Simulation summary

BeHgS2 in I-42d | r²SCAN | hole eff. mass (directional harmonic avg.) 0.545 m_0
GaAlSrS4 in #23 | LDA | hole eff. mass (directional harmonic avg.) 0.826 m_0 | Voigt–Reuss–Hill shear modulus 27.68 GPa | E_Hill 68.94 GPa | frequency of the highest optical mode at Γ in the computed cell 475.6 cm-1 | Poisson's ratio from the Hill-averaged bulk and shear moduli 0.245 | polycrystalline longitudinal elastic wave velocity vl 4.933 km s⁻¹
AgCu2Sc3Se6 in #162 | TASK | hole eff. mass (directional harmonic avg.) 0.359 m_0
ZrS2Br2 in #2 | MGGAC | hole eff. mass (directional harmonic avg.) 1.813 m_0
CdMg2CaTe3Se in #71 | rMS-RPBEl (remark: doubtful) | hole eff. mass (directional harmonic avg.) 0.961 m_0
Al4Au3AgS2Te6 in #1 | GGA-PBEsol (remark: doubtful) | hole eff. mass (directional harmonic avg.) 0.343 m_0
GaAl3In4S6Se2, atomically thin sheet | LDA | hole eff. mass (directional harmonic avg.) 2.935 m_0
ZnPS3 in #2 | GLLB-SC (remark: doubtful) | hole eff. mass (directional harmonic avg.) 0.726 m_0
TiHf3S4Se4 in #6, atomically thin sheet, 1 monolayer | r²SCAN+D3(BJ) | hole eff. mass (directional harmonic avg.) 0.202 m_0
Bi2Si2O7 in #12 | GGA-PBEsol | hole eff. mass (directional harmonic avg.) 0.894 m_0
PbBa4At4 in #12 | r²SCAN (remark: doubtful) | hole eff. mass (directional harmonic avg.) 0.593 m_0
ZnBeTe2 in #26 | WC | hole eff. mass (directional harmonic avg.) 0.315 m_0
NbCs2SeCl5 in #107 | GAM (remark: doubtful) | hole eff. mass (directional harmonic avg.) 1.906 m_0
RhSeI in #11 | rev-vdW-DF2 (remark: doubtful: two programs disagree under rev-vdW-DF2) | hole eff. mass (directional harmonic avg.) 1.070 m_0
WSnZnO6 in #163 | GGA-PBEsol (remark: doubtful) | hole eff. mass (directional harmonic avg.) 2.955 m_0
gallium(II) sulfide in #12 | r²SCAN+D3(BJ) | hole eff. mass (directional harmonic avg.) 0.781 m_0